Computed values

formula	system	theory	remark	mean Si-Al nearest-neighbour distance for bonds between added atoms and the substrate [Å]	mean Si-O nearest-neighbour distance for bonds between added atoms and the substrate [Å]	mean Ti-Al nearest-neighbour distance for bonds between added atoms and the substrate [Å]	mean Ti-O nearest-neighbour distance for bonds between added atoms and the substrate [Å]
Si-terminated C54 TiSi2(010) under a thin melt-quenched Al2O3 layer	layer of 49 atoms per nm², mean of 2 samples, cut with its top layer 0.72 Å above the next (Ti) layer, 163 Å² surface cell, with a the shortest axis and c the longest	r²SCAN	a learned potential made the layer; the bare face reconstructs in this cell	2.65	1.73	2.92	2.04